compound & symmetry & method & width of the hyperbolic frequency range [eV] & absorptive part ε_2 of the interband dielectric function averaged from 800 to 2500 nm \\
\hline
Ti4AuGaN2 & P-6m2 & r²SCAN & 0.00 & 46 \\
YPdGa5 & P4/mmm & r²SCAN & 0.00 & 30 \\
Ca8Ag2Al & C2/m & r²SCAN & 0.00 & 41 \\
Nb9Pt4Ga & I4/mcm & r²SCAN & 0.00 & 66 \\